Calculated properties

monoclinic HfO2 (space group P21/c), vacancy of Hf next to interstitial H, charge -1
functional: r²SCAN
atoms-in-molecules (AIM) charge of one hafnium atom 3.0 Å from the defect's center: 2.65 e
O Bader charge (mean of 2 atoms, 3.3 Å from defect centre): -1.30 e
atoms-in-molecules (AIM) charge of one hafnium atom 3.3 Å from the defect's center: 2.65 e
atoms-in-molecules (AIM) charge of one hafnium atom 3.4 Å from the defect's center: 2.65 e
atoms-in-molecules (AIM) charge of one oxygen atom 3.4 Å from the defect's center: -1.30 e
atoms-in-molecules (AIM) charge of one hafnium atom 3.6 Å from the defect's center: 2.64 e